formula	symmetry	system	functional	remark	result
gas-phase oxidative addition of SiHCl<sub>3</sub> to Ru(C<sub>6</sub>H<sub>6</sub>) to form RuH(SiCl<sub>3</sub>)(C<sub>6</sub>H<sub>6</sub>)	-	-	PBE0-D3(BJ)//ωB97X-D3(BJ) (ωB97X-V for some structures)	the same calculation in ωB97M-V missed its lab check on transition metals' reaction enthalpies; an atom bridges the metal and another atom in the product	ΔH<sub>rxn</sub> at 298 K -250.8 kJ/mol
C vacancy near the interface of nitrided SiO<sub>2</sub> on the polar faces of 4H-SiC	-	3.2 Å into the 4H-SiC from interface 2, the C face, (000-1), of 4H-SiC against nitrided SiO2, at a site bonded to 4 Si	HISS	one site in one model; includes a wider rearrangement of the stack; the carrier is trapped on other atoms nearby; involves a charge that breaks a bond of the interface's own; not converged with the cell's size; the same calculation in HSE06 missed its lab check	disproportionation energy U_eff for 2 D^q → D^(q+1) + D^(q−1), q = +1 0.33 eV
m-zirconia	-	Nb–F defect pair (Nb<sub>Zr</sub>–F<sub>i</sub>), charge 0	r2SCAN	-	Bader charge of one O atom 0.3 Å from the defect center -1.27 e; Bader charge of one Zr atom 2.0 Å from the defect center 2.68 e; mean net Bader charge of 2 oxygen atoms located 2.5 Å from the center of the defect (algebraically lower of 2 site types there) -1.33 e; O QTAIM charge (single atom, 2.5 Å from the defect centre, higher-valued of 2 site types there) -1.26 e; 2-atom average of the O net atomic charge (Bader) at 2.9 Å from the defect center -1.35 e; Bader charge of one O atom 3.1 Å from the defect center -1.23 e
Os	P63/mmc	Sn migration by the vacancy mechanism, on Os's site, paired with a vacancy of Os	r2SCAN	-	Q<sub>B</sub>(Sn, TS) from Bader charge analysis 0.85 e; transition-state tin magnetic moment 0 μB; transition-state relaxation volume 4.3 Å^3; shortest Sn–Os separation in the transition-state geometry 2.70 Å
bare AlN(10-10)	-	ordered monolayer of the phosphonic acid C18H39O3P (R-PO(OH)2 → RPO3H* + H*, R = octadecyl, H* on a surface anion), 2.59 molecules per nm², 2 per cell	rev-vdW-DF2	protons moved, so the layer isn't quite the equation's product	tail gauche bond count 0 per cell; number of adsorbate–surface bonds averaged over the molecules 2 per molecule; mean bond length between adsorbate O and surface Al 1.76 Å
gas-phase dissociative ionization e⁻ + P(NEtMe)2(OH) → P(NEtMe)(OH)⁺ + NEtMe + 2 e⁻	-	-	r2SCAN-D4//ωB97X-D3(BJ)	not checked against measurements	thermochemical threshold at 0 K 8.62 eV
Zr(OH)<sub>2</sub>F<sub>2</sub> + H<sub>2</sub>O → Zr(OH)<sub>3</sub>F + HF (gas-phase protonolysis)	-	-	PW6B95-D3(BJ)//ωB97X-D3(BJ)	the same calculation in ωB97M-V missed its lab check on transition metals' reaction enthalpies	ΔH<sub>rxn</sub> at 298 K 51.3 kJ/mol
gaseous PtCp2	-	name: bis(cyclopentadienyl)platinum	binary-encounter-Bethe (BEB) theory on G0W0 levels//ωB97X-D3(BJ)	not checked against measurements	Maxwellian electron-impact ionization rate coefficient at T<sub>e</sub> = 2 eV 2.3e-15 m³/s; Maxwellian electron-impact ionization rate coefficient at T<sub>e</sub> = 3 eV 1.3e-14 m³/s; Maxwellian electron-impact ionization rate coefficient at T<sub>e</sub> = 5 eV 6.3e-14 m³/s; Maxwellian electron-impact ionization rate coefficient at T<sub>e</sub> = 10 eV 2.7e-13 m³/s
the reaction SiH4* + I* → SiH3* + HI* on Si-terminated hexagonal MoSi2(10-11)	-	-	harmonic transition-state theory on r2SCAN+rVV10//rev-vdW-DF2	the same calculation in rev-vdW-DF2 missed its lab check on barriers; the surface itself rearranges; only an estimate, as no saddle converged	common logarithm of the rate constant of the forward reaction in s⁻¹ per site, at 200 °C and unit coverages -3.9; common logarithm of the rate constant of the forward reaction in s⁻¹ per site, at 300 °C and unit coverages -1.3; common logarithm of the rate constant of the forward reaction in s⁻¹ per site, at 400 °C and unit coverages 0.6; log10(k<sub>rev</sub>/s⁻¹) at 300 °C, per site at unit coverages 5.4
bare β-Ga2O3(010)	-	ordered monolayer of the carboxylic acid C5H10O2 (R-COOH → RCOO* + H*, R = butyl, H* on a surface anion)	r2SCAN+rVV10 on rev-vdW-DF2 geometries	this kind of calculation missed its lab check	energetically most favorable coverage on a per-molecule basis (out of 1.46, 2.91 and 4.37) 1.46 molecules/nm²
loss of one H atom from adsorbed CH<sub>2</sub>CHCC to the Si/Ti-terminated Ti<sub>5</sub>Si<sub>3</sub>(0001) surface, leaving CHCHCC* and H*	-	-	harmonic transition-state theory on r2SCAN+rVV10//rev-vdW-DF2	the same calculation in rev-vdW-DF2 missed its lab check on barriers; run without spin, with rev-vdW-DF2's change with spin added; the program warned about an electronic state	log₁₀ of the forward rate constant k<sub>f</sub> (s⁻¹) at 200 °C 2.4; log₁₀ of the forward rate constant k<sub>f</sub> (s⁻¹) at 300 °C 4.2; log₁₀ of the forward rate constant k<sub>f</sub> (s⁻¹) at 400 °C 5.5; log10(k<sub>rev</sub>/s⁻¹) at 300 °C, per site at unit coverages -3.5
(11-25)[1-100] symmetric tilt grain boundary in hcp Zr	-	-	PBEsol	the same calculation in r2SCAN missed its lab check; may depend on the cell's size; the boundary is a wide layer	σ<sub>GB</sub> (grain boundary energy) 0.664 J m-2
HF/hexagonal La<sub>2</sub>O<sub>3</sub>(0001) at 0.8 HF nm⁻², from the clean surface	-	1.20 nm² cell	r2SCAN+rVV10	a rebuilt layer, which a real surface needn't reach	E<sub>v</sub> of the slab's upper half relative to E<sub>vac</sub> -5.61 eV; LUMO level of the upper half of the slab relative to vacuum -1.36 eV
hydroxylated bixbyite In2O3(111), with 3.4 bridging OH per nm²	-	Ta atom (in C8H24N4Ta; bonded to 4 N, and to O of the surface) of the adsorbed product of the step O-H* + Ta(NMe2)5 → O-Ta(NMe2)4* + HNMe2, coverage 0.56 per nm²	HSE06 ΔSCF on r2SCAN+rVV10 geometries	not checked against measurements; the product may have lower forms; less sure for a transition metal in a compound	core-level Ta 4f7/2 binding-energy shift relative to Ta bonded to 5 N in gaseous Ta(NMe2)5 -0.01 eV
O interstitial near where Al<sub>2</sub>O<sub>3</sub> meets the (0001) face of GaN	-	0.0 Å into the GaN from interface 2, the N face, (000-1), of GaN against Al2O3, bonded to 3 Ga at charge +2, bonded to 3 Al at charge -2	HISS	one site in one model; shallow levels aren't counted; includes a wider rearrangement of the stack; the defect moves or rebonds away from this site; its depth differs with its charge	preferred charge state in the p-type limit (Fermi level at the GaN VBM) 2 e; charge state with the lowest formation energy for E<sub>F</sub> at the CBM of GaN -2 e
cubic yttrium oxide	Ia-3	Bi replacing Y, on the Y site with 6 O neighbours at a mean 2.28 Å, net spin 1 μB at charge -3 and 0 μB at charge -4	r2SCAN	one charge is never the lowest (negative U); it has rearranged away from the named sites; the same atoms are lower as another defect; the host also self-traps holes; such values missed their lab check	FWHM at 0 K of the luminescence from hole capture by a centre of charge -4 0.44 eV